Calculated properties

Lu₃Pd₆AgAu₂ (C2/m) was studied in HSE, where its density of states within about 0.4 eV of the Fermi energy equals 0.206 states/eV per atom and its energy of mixing ΔE_mix (reference states: LuPd₂Ag and LuPd₂Au, both in space group P4/mmm) equals -1.289 meV/atom.

B2 NiMn (Pm-3m) was studied in HSE12 (remark: without LO-TO splitting), where its top zone-centre optical mode equals 258 cm-1.